{"formula": "Ni3W", "sg": "P63/mmc", "case": "(0001) surface plane, d_slab = 8.4 Å", "xc": "MS-B86bl", "near-Fermi-level density of states (DOS, window half-width ≈ 0.2 eV) [states/eV per atom]": 0.726}
{"formula": "CsCl-type IrYb", "case": "(110) surface plane, d_slab = 13.9 Å", "xc": "r2SCAN", "remark": "doubtful", "near-Fermi-level density of states (DOS, window half-width ≈ 0.2 eV) [states/eV per atom]": 3.733}
{"formula": "Ba2SrPd", "sg": "Immm", "case": "(010) surface, 9.1 Å film", "xc": "PBEsol", "near-Fermi-level density of states (DOS, window half-width ≈ 0.2 eV) [states/eV per atom]": 1.082}
{"formula": "Ni3Sb", "sg": "Pm-3m", "case": "(111) surface plane, d_slab = 6.4 Å", "xc": "r2SCAN", "remark": "doubtful: the average over energy may be far from the value at the Fermi level itself, and can even change the other way", "near-Fermi-level density of states (DOS, window half-width ≈ 0.2 eV) [states/eV per atom]": 0.778}
{"formula": "tricopper silicide", "case": "thin (0001)-oriented layer, about 8 Å thick, with gold in place of the outermost copper", "xc": "BLYP", "near-Fermi-level density of states (DOS, window half-width ≈ 0.2 eV) [states/eV per atom]": 0.342}
{"formula": "BiSc5", "sg": "Cmmm", "case": "(100) surface plane, d_slab = 4.5 Å", "xc": "r2SCAN", "near-Fermi-level density of states (DOS, window half-width ≈ 0.2 eV) [states/eV per atom]": 1.841}
{"formula": "RuRh2Pd", "sg": "R-3m", "case": "(11-20) surface, 4.0 Å film", "xc": "r2SCAN+SOC", "near-Fermi-level density of states (DOS, window half-width ≈ 0.2 eV) [states/eV per atom]": 1.715}
{"formula": "CuPt2Zn", "sg": "R-3m", "xc": "LDA (VWN)", "near-Fermi-level density of states (DOS, window half-width ≈ 0.2 eV) [states/eV per atom]": 0.482, "mean Fermi velocity ⟨vF⟩ [10⁵ m/s]": 6.951}